DFT results

PbMg2CdTeSSe2 (P1, no. 1) / HSE06 (remark: doubtful: it includes the strain energy of another functional's geometry) / mixing enthalpy with respect to Cm PbCd3TeSSe2 and Cm PbMg3TeSSe2: 0.805 meV per atom